Calculations on an isolated slab with 8 metal-atom layers built from bulk ferroelectric Pca21 HfO2 in the (011) orientation (polar axis ∥ c, bare, relaxed in-plane cell, as-cut areas, +/− faces defined by as-cut P) with r²SCAN+rVV10 (remark: not checked against measurements; the film left that phase as it relaxed, and what it became depends on the search) yield a separation of cation layers 7 and 8 (layer 1 at the face with positive polarization charge) of 1.090 angstrom.

Calculations on a free-standing (110) film of 10 cation layers cut from rock salt (Fm-3m) MgO (2×2 cell, with 2 × (O replaced by NH) on each face per 50 Å² cell) with r²SCAN+rVV10 (remark: not checked against measurements; sensitive to the arrangement of H) yield an interplanar spacing of cation planes 7 and 8, indexed from the surface with the higher vacuum energy level of 1.445 angstrom, an interplanar spacing of cation planes 8 and 9, indexed from the surface with the higher vacuum energy level of 1.573 angstrom and an interplanar spacing of cation planes 9 and 10, indexed from the surface with the higher vacuum energy level of 1.287 angstrom.

Calculations on an isolated slab with 8 metal-atom layers built from bulk ferroelectric Pca21 Hf0.5Zr0.5O2 in the (011) orientation (spontaneous polarization along c, Hf and Zr on alternating atomic planes, positive surface decorated with F⁻ and negative surface with H⁺, each at 1 per 37 Å²) with r²SCAN+rVV10 (remark: not checked against measurements) yield a separation of cation layers 7 and 8 (layer 1 at the face with positive polarization charge) of 1.608 angstrom.